Calculated properties

NbMn4Ru (space group F-43m); DFT-r2SCAN; average net Bader charge per Nb atom: 1.03 e; average net Bader charge per Mn atom: -0.05 e; average net Bader charge per Ru atom: -0.82 e
K2Sc2SnS6 (space group C2/m); r2SCAN+rVV10; average net Bader charge per K atom: 0.82 e; average net Bader charge per Sc atom: 1.89 e; average net Bader charge per Sn atom: 1.73 e; average net Bader charge per S atom: -1.19 e
Hf2ZnAl2 (space group C2/m); DFT-r2SCAN; average net Bader charge per Hf atom: 1.17 e; average net Bader charge per Zn atom: -1.88 e; average net Bader charge per Al atom: -0.23 e
Ac2BiN (space group P4/nmm); r2SCAN+rVV10; average net Bader charge per Ac atom: 1.83 e; average net Bader charge per Bi atom: -1.75 e; average net Bader charge per N atom: -1.91 e
Sr2Mg15Zn2 (space group R-3m); DFT-r2SCAN; average net Bader charge per Sr atom: 1.28 e; average net Bader charge per Mg atom: 0.79 e; average net Bader charge per Zn atom: -1.25 e
Ca3ZnAl4O10 (space group Pca21); DFT-r2SCAN; average net Bader charge per Ca atom: 1.62 e; average net Bader charge per Zn atom: 1.27 e; average net Bader charge per Al atom: 2.56 e; average net Bader charge per O atom: -1.64 e
C22H24N4NiO8 (space group P-1); r2SCAN+rVV10; average net Bader charge per N atom: -1.33 e; average net Bader charge per H atom: 0.26 e; average net Bader charge per Ni atom: 1.35 e; average net Bader charge per C atom: 0.35 e; average net Bader charge per O atom: -1.26 e
TiAl3C3 (space group P63/mmc); DFT-r2SCAN; average net Bader charge per Ti atom: 1.70 e; average net Bader charge per Al atom: 2.38 e; average net Bader charge per C atom: -2.95 e